{"formula": "CaTlSbBr₂Cl₄", "sg": "C2, monoclinic", "case": "under uniaxial strain of +1.5% in the [001] direction", "xc": "r²SCAN", "distance from Sb to its farthest first-shell neighbor [Å]": 2.823, "avg. transverse strain εT [%]": -0.368}
{"formula": "Ga₃Al₂P₃Sb₂", "sg": "Imm2, orthorhombic", "case": "-2% (001) biaxial strain", "xc": "r²SCAN", "distance from Sb to its farthest first-shell neighbor [Å]": 2.632, "out-of-plane strain ε⊥ for the (001) orientation [%]": 1.794}
{"formula": "Al3As2Sb", "sg": "Imm2", "xc": "r²SCAN", "distance from Sb to its farthest first-shell neighbor [Å]": 2.660}
{"formula": "Sc₄AsSb₂Bi", "sg": "P2/m, monoclinic", "case": "-1.2% (001) biaxial strain", "xc": "r²SCAN", "distance from Sb to its farthest first-shell neighbor [Å]": 2.987, "out-of-plane strain ε⊥ for the (001) orientation [%]": 1.099}